Calculated properties

Within a collision-limit estimate on ωB97M(2)//PBE0-D3(BJ) with Lindemann falloff, the gas-phase reaction Sc(Me-amd)3 → Sc(CH3NC(CH3)NCH2)(Me-amd)2 + H (Me-amd: N,N'-dimethylacetamidinate) (remark: not checked against measurements) is found to have an upper-limit log10 k (k in s⁻¹) at 300 °C with 100 Pa of N2 as bath gas of -15.9.